Calculated properties

When the reaction Ni(CH3COO)2* → Ni(CH3COO)2(g) at the added Ni atom (originally bonded to 3 Ni) on Ni(111) with an adatom (1.30 nm² cell) is calculated with r2SCAN+rVV10 (remark: not checked against measurements; a structure isn't fully relaxed; another spin state is close in energy), the desorption energy (E_des) of the etch product is 3.12 eV.

We ran ωB97M-V//r2SCAN+rVV10 on the reaction Hf(C2H5)4* → Hf vacancy + Hf(C2H5)4(g) at a top Hf atom (originally bonded to 6 F) on amorphous HfOF₂ (a-HfOF₂) (in-plane supercell area: 1.39 nm2) (remark: not checked against measurements; one site of one small amorphous model) and found that its desorption energy (E_des) of the etch product is 2.69 eV.

When the reaction TiH3* + F* → Ti vacancy + TiH3F(g) at a top Ti atom (originally bonded to 4 O and 2 F) on anatase TiO₂(101) after fluorination to 10.3 F nm⁻² (in-plane supercell area: 1.16 nm2) is calculated with rev-vdW-DF2//r2SCAN+rVV10 (remark: not checked against measurements; a state may be metastable), the desorption energy (E_des) of the etch product is 3.62 eV.

We ran ωB97M-V//r2SCAN+rVV10 on the reaction Sc(DME)* + 3 F* → Sc vacancy + ScF3(DME)(g) (DME = 1,2-dimethoxyethane) at a top Sc atom (originally bonded to 5 F) on ScF₃(100) (5-fold-coordinated site) (in-plane supercell area: 1.62 nm2) (remark: not checked against measurements; includes a rearrangement of the surface; the vacancy's form may be peculiar to r2SCAN+rVV10) and found that its desorption energy (E_des) of the etch product is 5.78 eV.

When the reaction Ga(Me2amd)2* + F* → Ga vacancy + GaF(Me2amd)2(g) (Me2amd = N,N'-dimethylacetamidinate) at a top Ga atom (originally bonded to 6 F) on six-coordinated surface site of GaF₃(01-12) (in-plane supercell area: 2.01 nm2) is calculated with r2SCAN+rVV10 (remark: not checked against measurements; a state may be metastable), the desorption energy (E_des) of the etch product is 5.36 eV.

When the reaction PdBr2* → Pd vacancy + PdBr2(g) at a top Pd atom (originally bonded to 4 Cl) on α-PdCl₂(110) (in-plane supercell area: 1.55 nm2) is calculated with rev-vdW-DF2//r2SCAN+rVV10 (remark: not checked against measurements; another spin state is close in energy), the desorption energy (E_des) of the etch product is 4.58 eV.

We ran r2SCAN+rVV10 on the reaction ZrI2* + 2 F* → Zr vacancy + ZrF2I2(g) at a top Zr atom (originally bonded to 6 F) on amorphous ZrF₄ (a-ZrF₄) (in-plane supercell area: 1.39 nm2) (remark: not checked against measurements; one site of one small amorphous model) and found that its desorption energy (E_des) of the etch product is 2.45 eV.

We ran RPBE//r2SCAN+rVV10 on the reaction Mn(NMe2)2* → Mn vacancy + Mn(NMe2)2(g) at a top Mn atom (originally bonded to 5 Cl) on (10-14) MnCl₂ (in-plane supercell area: 1.58 nm2) (remark: not checked against measurements) and found that its desorption energy (E_des) of the etch product is 0.94 eV.